DFT results

Formula; Space group; Functional; Heat of formation [eV atom⁻¹]; experimental value
tetragonal HfZnSi; I4/mmm, #139; r2SCAN; -0.50; -
monoclinic BaZnAlF7; C2/c, #15; r2SCAN; -3.62; -
monoclinic Zn4Be12PoSe15; Cm, #8; r²SCANh; -0.86; -
Ti13S24; P-1; r2SCAN; -1.54; -
rhombohedral Sb4TeSe5; R-3m, #166; r²SCAN+rVV10; -0.23; -
B1 AgF; -; r2SCAN; -1.15; formation enthalpy -48.5 kcal/mol (NaCl type, 298 K)
monoclinic PbLu6Bi9Te24; Cm, #8; r²SCAN+rVV10; -0.73; -
triclinic Rb18Ti4O17; P-1, #2; r2SCAN; -2.12; -
orthorhombic TiW2Ga2B4; Immm, #71; r2SCAN; -0.47; -
monoclinic Li3B13N13; Pm, #6; r²SCAN+rVV10; -1.26; -
cubic SrPd3S4; Pm-3n, #223; r2SCAN; -0.92; -
monoclinic Sr7Cu16ZnO24; Pm, #6; r²SCAN+U; -1.49; -
rhombohedral Ag12Re4O16Te3Se; R3, #146; r2SCAN; -0.94; -
rhombohedral Ba8Ru7O24; R-3m, #166; r2SCAN; -2.07; -
tetragonal Be5O4Te; P-42_1m, #113; HSEsol; -2.28; -
KScTe2; P63/mmc; r2SCAN; -1.48; -